- amorphous SiO2 film surface with an areal OH density of 4.1/nm², reaction O-H* + Hf(NMe2)4 → O-Hf(NMe2)3* + HNMe2 (Hf(NMe2)4 = tetrakis(dimethylamido)hafnium) at a full inhibitor layer of butylphosphonic acid (bound by BuPO3H2 + OH* → PC4H10O3* + H2O; 3.4 per nm²), less one molecule per cell,, 1.45 nm² periodic slab model: r2SCAN+rVV10 (remark: not checked against measurements; a higher saddle may lie on the way; an unconfirmed saddle; one patch of a glass that a learned potential made; the slab has a lower form) ΔETS (vs. separated reactants) -1.02 eV, activation barrier relative to the adsorbed state 0.36 eV